First-principles data

When Ga on C's site in C (space group Fd-3m) (charge +1, spin 1, about C3v symmetry, nucleus: C with 4 C at 1.51 to 1.56 Å, 1.51 Å from the atom with the most spin, mean of 6 alike) is calculated with PBEsol on HSE06 geometries (remark: probably depends on the cell's size), the isotropic ¹³C hyperfine coupling constant is -1.95 MHz, the ¹³C anisotropic hyperfine parameter b (A∥ = a + 2b) is 1.45 MHz and the spin-up minus spin-down electron count in the atom's Voronoi cell is 0.024 electrons.
When C on Si's site next to O on C's site in 3C-SiC (space group F-43m) (3C polytype, charge +1, spin 1/2, about C3v symmetry, nucleus: C with 1 C at 1.56 Å and 3 Si at 1.92 to 1.94 Å, 1.56 Å from the atom with the most spin, mean of 3 alike) is calculated with HSE06 hybrid DFT, the isotropic ¹³C hyperfine coupling constant is -16.5 MHz, the ¹³C anisotropic hyperfine parameter b (A∥ = a + 2b) is 1.31 MHz, the spin-up minus spin-down electron count in the atom's Voronoi cell is 0.013 electrons, the PAW-sphere s spin population of the atom is -0.003 electrons and the integrated p spin density inside the atomic PAW sphere is -0.008 electrons.